| crystal | system | theory | remark | result |
|---|---|---|---|---|
| bare C54-TiSi2(001) | surface Ti atom (bonded to H and 7 Si, and to C of the adsorbate; 0.1 Å below the adsorbate-free surface's top heavy atom) beside reacted Ta(NtBu)(NEt2)3 (split into C12H29N3Ta (on Si and Ti) and C4H10N (on Si and Ti)), coverage 0.64 per nm² | r2SCAN ΔSCF on r2SCAN+rVV10 geometries | its lab check passed, but had no case like this; the thin slab distorts; the surface is metastable, as it has a lower form; its calibration, in a metal, may not carry over; other products may be lower | core-level Ti 2p3/2 binding energy (from the Fermi level, calibrated to one measured line) 453.59 eV |
| TiN(111) with a complete O monolayer at the would-be N positions and 1/3 ML of H bound to O | surface Ti atom (bonded to 3 O, and to O and 2 Cl of the adsorbate; 1.1 Å above the adsorbate-free surface's top heavy atom) beside intact adsorbed MoOCl4, adsorption density 1.08 nm⁻² | RPBE ΔSCF on r2SCAN+rVV10 geometries | its lab check passed, but had no case like this; an idealized termination; its calibration, in a metal, may not carry over; a bond of the surface opens | core-level Ti 2p3/2 binding energy (from the Fermi level, calibrated to one measured line) 455.00 eV |
| clean anatase TiO₂(101) | surface Ti atom (bonded to 5 O, and to O of the adsorbate; 0.7 Å below the adsorbate-free surface's top heavy atom) beside intact adsorbed MeOH, adsorption density 0.86 nm⁻² | PBEsol ΔSCF on r2SCAN+rVV10 geometries | its calibration, in a metal, may not carry over; less sure for a transition metal in a compound | core-level Ti 2p3/2 binding energy (from the vacuum level of the adsorbate-free surface, calibrated to one measured line) 463.02 eV |
| MIM structure with a monoclinic HfO₂(010) dielectric and TiN(001) electrodes | Ti atom (bonded to 5 N at 2.02 to 2.20 Å and 1 F at 2.17 Å; bonded to the added F; in the electrode's outer plane) at F on O's site (2.1 Å into the monoclinic HfO2(010) from the electrode's outer plane) in a stack | LAK ΔSCF on r2SCAN geometries | atoms' shifts narrowly missed their lab check; one small model of the interface; the stack has a lower, rebuilt form; includes a wider rearrangement of the stack; atoms move off their sites | core-level Ti 2p3/2 binding energy (from the Fermi level, calibrated to one measured line) 454.95 eV; core-level Ti 2p binding-energy shift (relative to the mean line inside the electrode without the defect) -0.02 eV |
| TiN(001)/a-ZrO₂/TiN(001) MIM structure | Ti atom (bonded to 6 N at 2.09 to 2.13 Å; 4.2 Å into the electrode from the electrode's outer plane) in a stack | r2SCAN ΔSCF | atoms' shifts narrowly missed their lab check; one small model of the interface; the stack has a lower, rebuilt form | core-level Ti 2p3/2 binding energy (from the Fermi level, calibrated to one measured line) 455.14 eV; core-level Ti 2p binding-energy shift (relative to the mean line inside the electrode) 0.00 eV |